First-principles data

an O vacancy with added NH near the Al2O3/Si(001) interface (0.2 Å into the amorphous Al2O3 from interface 1, the upper (001) face of Si against Al2O3) was studied in HSE06 (remark: one site in one model; one charge is only metastable; the passivant doesn't stay bonded at the defect; its rebonding leaves an atom further out short of a bond; this method missed its lab check), where its Fermi energy relative to the Si VBM at which charge states 0 and -1 are equally stable equals 1.85 eV, its Fermi energy relative to the Si VBM at which charge states 0 and -2 are equally stable equals 1.61 eV and its Fermi energy relative to the Si VBM at which charge states -1 and -2 are equally stable equals 1.37 eV. Within r2SCAN+rVV10, Ge(100)-(2×1), with one H on each dimer atom, after replacing 0.8 H per nm² by Cl (1.28 nm² cell) is found to have a mean Bader charge before modification of surface Ge bonded to 1 Cl of the added atoms of 0.31 e, a q_Ge from Bader analysis, averaged over surface Ge with 1 bonded added Cl, after modification of 0.46 e, an average backbond length to Ge before the modification for surface Ge bound to 1 of the added Cl (intact backbonds only) of 2.463 Å and an avg. Ge-Ge back bond length, modified surface, intact bonds, surface Ge with 1 added Cl of 2.468 Å. Within optB86b-vdW, the PtSe2 monolayer supported on a polar α-In2Se3-like In2Te3 monolayer (2×2 on √3×√3 cells, rotated by 30°, the polar layer strained to fit, the polar layer's dipole towards PtSe2, which lies on its fourfold side) (remark: not checked against measurements) is found to have a conduction band offset of PtSe2 relative to the polar layer of -0.356 eV and a conduction-band minimum (CBM) energy of PtSe2, with the vacuum level below the polar layer set to zero of -5.158 eV. Within HSE06-D3(BJ)//r2SCAN+rVV10, the reaction CCTBA → CO* + C11H10Co2O5* (dissociative adsorption) on clean monoclinic HfO2(-111) (1.31 nm² cell) (remark: r2SCAN+rVV10 missed its lab check on barriers; a higher saddle may lie on the way; a lower path may exist; a more strongly bound state lies off this path) is found to have a barrier height referenced to the adsorbed state of 2.08 eV and an energetic span of the reaction path (largest rise from any state to a later one) of 2.08 eV.